{"compound": "NiMnTi2N4", "space_group": "Cmmm", "method": "DFT (r2SCAN)", "net moment [μB per atom]": 0.00}
{"compound": "TiSc2Si", "space_group": "I4/mmm", "method": "DFT (r2SCAN)", "volume [Å³ per atom]": 18.6}
{"compound": "K5SiN3", "space_group": "P-4m2", "method": "DFT (r2SCAN)", "volume [Å³ per atom]": 44.9}
{"compound": "Sb2Si3S6", "space_group": "P-1", "method": "r2SCAN with spin-orbit coupling", "spin splitting at the valence edge in r2SCAN [meV]": 0.000, "linear coefficient of the valence edge's spin splitting in r2SCAN [eV Å]": 0.00, "share of Rashba's pattern in the valence edge's spins in r2SCAN [%]": 0.00, "spin splitting at the conduction edge in r2SCAN [meV]": 0.000, "linear coefficient of the conduction edge's spin splitting in r2SCAN [eV Å]": 0.00}
{"compound": "IrRu2O5", "space_group": "Pmn21", "method": "DFT (r2SCAN)", "energy of formation [eV per atom]": -1.02}
{"compound": "ZrNi2O4", "space_group": "P21/c", "method": "r2SCAN+U", "energy of formation [eV per atom]": -2.30}
{"compound": "MgAg2O2", "space_group": "P-1", "method": "DFT (r2SCAN)", "volume [Å³ per atom]": 14.4}
{"compound": "Sc7N", "space_group": "R-3m", "method": "DFT (r2SCAN)", "volume [Å³ per atom]": 21.8}
{"compound": "SnBeTl2Te4(321)", "space_group": "I-42m", "method": "r2SCAN+rVV10", "surface energy [J/m²]": 0.38}
{"compound": "Ga3NiCr4", "space_group": "P-4m2", "system": "double counting: fixed, bands: pbesol, kelvin: 600", "method": "PBEsol+DMFT at 600 K with a fixed double counting, paramagnetic", "paramagnet's gap by DMFT [eV]": 0.0, "mass enhancement by DMFT": 3.07, "electronic heat capacity coefficient γ by DMFT, per formula unit [mJ/(mol K²)]": 72.2, "paramagnet's largest lasting local moment along one axis by DMFT [μB]": 1.72, "largest instantaneous local moment along one axis by DMFT [μB]": 2.69}
{"compound": "Ru7CrSi8", "space_group": "R3", "method": "DFT (r2SCAN)", "shear modulus [GPa]": 118, "Young's modulus [GPa]": 300}
{"compound": "Ta4LaN4", "space_group": "I4/m", "method": "DFT (r2SCAN)", "net moment [μB per atom]": 0.00}
{"compound": "MgSi5", "space_group": "P31m", "method": "DFT (r2SCAN)", "density [g/cm³]": 2.28, "energy above competing phases [meV/atom]": 70, "cohesive energy [eV/atom]": 4.16, "states at Fermi level [per eV per atom]": 0.07}
{"compound": "Sc3Se5", "space_group": "C2/m", "method": "r2SCAN+rVV10", "density [g/cm³]": 4.59, "cohesive energy [eV/atom]": 5.08}
{"compound": "WSi2O7", "space_group": "P42/mmc", "method": "r2SCAN+rVV10", "volume [Å³ per atom]": 16.1}
{"compound": "SnCoTh", "space_group": "P4/nmm", "method": "DFT (r2SCAN)", "gain of a spin spiral over the lowest collinear order [meV per magnetic atom]": 0.0, "twist of the spin spiral [° per nm]": 0, "angle from collinear of the spiral's nearest spins that turn [°]": 0.00, "share of a twist's cost that competing couplings take away [%]": 25}
{"compound": "Cr3CaRbCs3I12", "space_group": "R-3", "method": "r2SCAN+rVV10", "largest atomic moment [μB]": 3.74, "magnetisation [T]": 0.18, "lead of parallel spins over the best other order [meV per magnetic atom]": 11}
{"compound": "In2FeCuO5", "space_group": "P-6m2", "method": "r2SCAN+U", "gain of the lowest order found, collinear or not, over the try's own [meV per magnetic atom]": 13.2, "gain of a non-collinear order with the crystal held [meV per magnetic atom]": 17.2, "angle between the nearest spins that lie on no one line [°]": 120, "gain of a non-collinear order over the lowest collinear one [meV per magnetic atom]": 13.2, "gain of a non-coplanar order over the lowest flat or collinear one [meV per magnetic atom]": 0.0, "lead of the lowest order, collinear or not, over parallel spins [meV per magnetic atom]": 207}
{"compound": "CaTcO3", "space_group": "Pnma", "method": "DFT (r2SCAN)", "largest atomic moment [μB]": 1.53, "magnetisation [T]": 0.00, "lead of parallel spins over the best other order [meV per magnetic atom]": -240}
{"compound": "AlZnAu4Sc2(11-20)", "space_group": "P-3m1", "method": "DFT (r2SCAN)", "work function [eV]": 4.37}
{"compound": "Ni3Ti2As4", "space_group": "Pm", "method": "r2SCAN+rVV10", "remark": "the magnetic order is undecided", "net moment [μB per atom]": 0.02}
{"compound": "CaAg4O3", "space_group": "P-1", "method": "DFT (r2SCAN)", "volume [Å³ per atom]": 16.7}
{"compound": "HgPtCa2As2", "space_group": "Pmmn", "system": "start: HSE06", "method": "G₀W₀@HSE06 with spin-orbit coupling", "margin of the class by G0W0 [eV]": 0.43, "inversion energy by G0W0 (negative if inverted) [eV]": -0.43, "lasting inversion energy by G0W0 [eV]": -0.43}
{"compound": "PdNiF4", "space_group": "I41/a", "method": "r2SCAN+U", "energy of formation [eV per atom]": -1.85}